Computed values

Task: estimate the r2SCAN, harmonic result for Ho2O7Pt2 pyrochlore (element: Ho).
Answer: root-mean-square displacement of Ho along one axis at 298 K by r2SCAN 0.064 Å